First-principles data

When CdS (P63mc) is measured, the refractive index is 2.5 (visible spectrum) and the size of the birefringence is 0.017 (single crystal, at 1400 nm). hexagonal CdS was studied in RPBE (remark: of the electrons alone, at long wavelengths), where its refractive index equals 2.43 and its birefringence equals 0.0149.

Within r2SCANh, La2Ti2O7 (space group P21) (remark: of the electrons alone, at long wavelengths) is found to have a refractive index of 2.20 and a birefringence of 0.0939.